First-principles data

r²SCAN gives TaWO4 in #65 a density of states within about 0.2 eV of the Fermi level of 0.404 states/eV per atom.

PBE predicts that TaNbC2 in #187 (under 10 GPa) has a density of states within about 0.2 eV of the Fermi level of 0.432 states/eV per atom and a mean Fermi velocity of 6.088 10⁵ m/s.